Simulation summary

an adatom of Au on the Se face on free-standing monolayer WSSe (Janus 2H) was studied in r²SCAN+rVV10 (remark: not checked against measurements), where its neutral-state formation energy with face-centred cubic gold as the reference phase equals 2.89 eV.

substitutional NO on the S site in a freestanding 2H-MoS2 monolayer was studied in rev-vdW-DF2 (remark: the same atoms are lower as another defect; a lower bound, as the guest's own compounds aren't counted; not checked against measurements), where its formation energy of the neutral defect under Mo-rich conditions, with N from N2 gas and O from O2 gas equals -0.18 eV and its formation energy of the neutral defect under S-rich conditions, with N from N2 gas and O from O2 gas equals 1.15 eV.